{"compound": "baddeleyite-type hafnium oxide", "system": "defect pair of a Sn-for-Hf substitution and a vacant Hf site", "method": "DFT (r2SCAN)", "remark": "the host may rearrange around Sn_Hf–v_Hf(-2); Sn_Hf–v_Hf can rearrange into a lower defect", "metastable transition level above valence band (-2/-3) [eV]": 1.36}
{"compound": "monoclinic zirconia", "system": "defect pair of a Cl-for-O substitution and a Mg-for-Zr substitution", "method": "hybrid DFT (HSE06)", "remark": "the host may rearrange around Cl_O–Mg_Zr(+1)", "metastable transition level above valence band (+2/+1) [eV]": 0.25, "metastable transition level below conduction band (+2/+1) [eV]": 4.96, "metastable transition level above valence band (+1/0) [eV]": 1.51, "metastable transition level below conduction band (+1/0) [eV]": 3.70}